First-principles data

LiAlSe2 (Pmm2)
functional: DSH
median optical transition energy: 8.047 eV

Zn3Hg2CdSe6 (Pmm2, no. 25)
functional: r2SCAN
median optical transition energy: 4.708 eV

BaSiO3 (P212121, no. 19), (001) in-plane biaxial strain of +2.4%
functional: PBEsol
median optical transition energy: 10.58 eV
mean biaxial stress (tension positive): 2.898 GPa

TiHfSr2O6 (P4/mmm, no. 123)
functional: PBEsol
median optical transition energy: 7.079 eV